Within HSE06@PBE, a two-dimensional (2D) nanosheet of ordered GaTe$_{0.5}$Se$_{0.5}$ (P6$_3$mc) (3L) (remark: doubtful) is found to have an electron affinity of 4.47 eV.

Within revPBE, the (11-20) surface of NiPt (R-3m) (8.0 Å film) is found to have a computed band gap of 0.00 eV. Measurements on bulk Pt0.5Ni0.5 (alloy, disordered fcc, Fm-3m) find a band gap of 0 eV (a metal, no gap).